Simulation summary

regular Si atom (as a self-trapping site) near the interface of La-doped HfO2/SiO2 on Si(001), 2.0 Å into the amorphous SiO2 from interface 4, the lower (001) face of Si against SiO2, at a site bonded to 4 O, Fermi level at the VBM of Si by HSE06 (remark: one site in one model; not checked against measurements) → formation energy referenced to the neutral as-built site, charge state 0 0.00 eV
Co (Fm-3m), in tension along [100], other stresses relaxed by PBEsol (remark: this method missed its lab check; in PBEsol an instability sets in before the peak) → ideal tensile strength (first maximum of the true stress) 41.0 GPa, ideal strength normalized by Young's modulus 0.204
amorphous Ga-Zn-O with Ga:Zn = 1:2, H atom (neighbours Ga at 1.68 Å (which has 4 O), Zn at 1.93 Å (3 O); nearest O at 2.60 and 2.66 Å) at an O vacancy holding one H (charge 0; as H on metal; the missing O was bonded to 1 Ga and 3 Zn; nearest metals Ga at 2.0 Å, Zn at 2.0 Å, Zn at 2.5 Å, Zn at 2.5 Å and Zn at 2.8 Å) by HSE06 on r2SCAN geometries (remark: not checked against measurements; a learned potential made the glass; this form is never the stable one in HSE06) → isotropic hyperfine constant A_iso of ¹H 40.1 MHz, principal ¹H hyperfine coupling constant of least magnitude 36.5 MHz, ¹H hyperfine coupling tensor principal component (intermediate in magnitude) 38.0 MHz, principal value of A(¹H) with the largest magnitude 45.8 MHz
Si (Fd-3m, #227), interstitial Ag at the Frank partial of interstitial type, Burgers vector 1/3⟨111⟩, line along ⟨110⟩, fault plane (111), core structure: 5/7 ring, with every atom fourfold, one defect per 15.4 Å of line by dielectric-dependent r2SCAN hybrid on r2SCAN geometries (remark: the same calculation in r2SCAN missed its lab check) → segregation energy to the dislocation for charge state +1, sign chosen so that positive means attraction 1.01 eV